Compound  Case  Method  Remark  Activation energy (Ea) relative to the adsorbed reactant state [eV]
dissociation of adsorbed CH3CH into adsorbed CH3C and H on Ru(10-11)  -  RPBE//rev-vdW-DF2  -  0.07
reaction Al(acac)(CH3)* → Al(acac)* + CH3* on Mo(110)  acac: acetylacetonate  r2SCAN+rVV10//rev-vdW-DF2  the same calculation in rev-vdW-DF2 missed its lab check  1.12